First-principles data

Task: estimate the r2SCAN+rVV10 result for a substrate-free HfO2 film with a thickness of 4 cation layers, cut parallel to the (001) plane of the polar Pca21 crystal (polar axis c, with 1 × (F⁻ added on the positive face and O replaced by F on the negative face) per 26 Å² cell) (remark: not checked against measurements).
Answer: deviation of the cation interplanar spacing d_1,2 from its bulk value (planes indexed from the surface with positive polarization charge) -5.6 %, deviation of the cation interplanar spacing d_2,3 from its bulk value (planes indexed from the surface with positive polarization charge) -0.1 % and deviation of the cation interplanar spacing d_3,4 from its bulk value (planes indexed from the surface with positive polarization charge) -1.5 %

Task: estimate the r2SCAN+rVV10 result for a freestanding (-111)-oriented monoclinic ZrO2 (P21/c) thin film with a thickness of 5 cation layers (with 1 HF taken up on each face per 44 Å² cell) (remark: not checked against measurements).
Answer: cation interlayer relaxation Δd_1,2 vs. bulk (counted from the surface inward, top and bottom averaged) -0.8 % and cation interlayer relaxation Δd_2,3 vs. bulk (counted from the surface inward, top and bottom averaged) -0.1 %